Computed values

* (NO2)8BiSb7F48 (Immm): optB86b-vdW enthalpy of formation -1.7 eV atom⁻¹